Simulation summary

| Formula | System | Method | Remark | Result |
|---|---|---|---|---|
| In-Ga-Zn oxide (amorphous, 4:1:1 metal atomic ratio) | O atom (bonded to 2 In and 2 Ga; 3.29 Å from the defect) at interstitial H (charge -1; as H on metal; nearest metals In at 1.8 Å, In at 2.1 Å, Zn at 2.2 Å, Zn at 2.8 Å and Ga at 3.0 Å) | LAK on r²SCAN geometries | such values missed their lab check; a learned potential made the glass; the structure isn't a minimum in HSE06; usually not the lowest form at this charge | quadrupole coupling C_Q of ¹⁷O -2.53 MHz |
| gas-phase dissociation Ta(tBu)Cl4 → TaCl4 + tBu | - | ωB97M-V//ωB97X-D3(BJ) | not checked against measurements | bond dissociation energy at 0 K 1.84 eV |
| hydroxylated monoclinic ZrO2(-111), with 4.5 bridging OH per nm² | tricarbonyl(1,3-cyclohexadiene)ruthenium adsorbed, 1.33 nm² cell, gas at 10 Pa | transition-state theory on optB88-vdW//r²SCAN+rVV10 | not checked against measurements | log10 of the equilibrium fractional coverage by the intact molecule, ignoring reactions (250 °C) -6.6 |
| an adlayer of atomic I on Si-terminated C54-TiSi2(111) | 1.36 nm² cell | optB88-vdW//rev-vdW-DF2 | not checked against measurements; the surface itself rearranges; at best metastable in rev-vdW-DF2 | mean formation energy per adsorbate (8.8 per nm², against I2(g)) -0.90 eV |
| the reaction IrO(acac)* → IrO* + acac* on Ir(211) | acac: acetylacetonate | rev-vdW-DF2 | the barrier may be too low, as DFT didn't follow the whole path | Ir-O distance in the transition state (breaking bond) 3.15 Å; magnitude of the transition state's imaginary frequency (rigid slab) 38 cm-1; net Bader charge on the adsorbate in the transition state -0.97 e; zero-point correction to the forward barrier -0.01 eV |
| amorphous In-Ga-Zn oxide (In:Ga:Zn = 1:1:4) | O atom (bonded to 1 In and 3 Zn; 3.58 Å from the defect) at interstitial H (charge +1; as a hydroxyl; nearest metals Zn at 2.4 Å, Zn at 2.4 Å, Zn at 2.5 Å, Zn at 2.7 Å and Zn at 2.8 Å) | r²SCAN | not checked against measurements; a learned potential made the glass; without the cell's charged background, about 0.2 eV higher per unit of positive charge; with the core hole its sign may differ | initial-state O 1s binding-energy shift (relative to its element's mean in the defect-free film) -0.36 eV; initial-state O 1s binding-energy shift (relative to the same atom without the defect) -0.06 eV |
| Si(100)-(2×1), with one H on each dimer atom | Si atom (in C3H7Cl2Si; bonded to C and 2 Cl, and to Si of the surface) of the adsorbed product of the step Si-H* + Si(nPr)Cl3 → Si-Si(nPr)Cl2* + HCl, coverage 0.85 per nm² | PBEsol ΔSCF on r²SCAN+rVV10 geometries | its lab check passed, but had no case like this; the product may have lower forms | core-level Si 2p3/2 binding energy (from the vacuum level of the adsorbate-free surface, calibrated to one measured line) 106.10 eV; core-level Si 2p3/2 binding-energy shift (relative to the substrate's own line) 2.11 eV |
| gas-phase reaction TaF2Cl3 → TaFCl3 + F | - | ωB97M-V//PBE0-D3(BJ) | - | bond dissociation enthalpy at 298 K 531.5 kJ/mol; Gibbs energy of reaction at 298 K and 1 bar 483 kJ/mol; Gibbs energy of reaction at 500 K and 1 bar 450 kJ/mol; Gibbs energy of reaction at 700 K and 1 bar 417 kJ/mol |
| gaseous YHCl2⁻ | doublet, anion of: dichlorohydridoyttrium | ωB97X-D3(BJ) | - | Y-H distance 2.029 Å; Y-Cl distance (center to ligand) 2.513 Å; Cl-Y-Cl angle 115 degrees; smallest Cl-Y-H angle 110 degrees; largest Cl-Y-H angle 111 degrees |
| an N dangling bond (backed by two Si) near the interface of Si2N2O on Si(001) | 0.9 Å into the amorphous Si2N2O from interface 1, total charge +1, reaction: among the atoms of N-H + H on an anion, a step that breaks Si-H, Si-Si, Si-H and N-H and forms Si-Si, Si-N and H-H | HISS | one path at one site in one model; a more direct path may be much lower; an end point may not be fully relaxed; more than one step, with one saddle converged; the path dips below its start; not checked against measurements | forward barrier 1.15 eV |
| one N2 molecule on free-standing monolayer h-BN with a ten-atom hole (two fused rings) whose 8 rim atoms each carry one H | the relaxed defect's two sides differ, and one is called the upper, at the transition state for passing through | r²SCAN+rVV10 | - | harmonic wavenumber of the guest with the sheet held still (highest mode) 2460 cm-1; harmonic wavenumber of the guest with the sheet held still (2nd highest mode) 154 cm-1 |
| isolated slab with 8 metal-atom layers built from bulk ferroelectric Pca21 HfO2 in the (101) orientation | c as the polar axis, H⁺ adsorbed on the negative surface and O exchanged for N on the positive surface, 1 of each per cell of area 36 Å² | r²SCAN+rVV10 | not checked against measurements | change from the bulk in the spacing between cation layers 1 and 2 (counted from the polarization's positive face) -7.0 %; change from the bulk in the spacing between cation layers 2 and 3 (counted from the polarization's positive face) -0.1 %; change from the bulk in the spacing between cation layers 3 and 4 (counted from the polarization's positive face) 1.3 %; change from the bulk in the spacing between cation layers 4 and 5 (counted from the polarization's positive face) 0.4 %; change from the bulk in the spacing between cation layers 5 and 6 (counted from the polarization's positive face) -1.6 %; change from the bulk in the spacing between cation layers 6 and 7 (counted from the polarization's positive face) 5.4 % |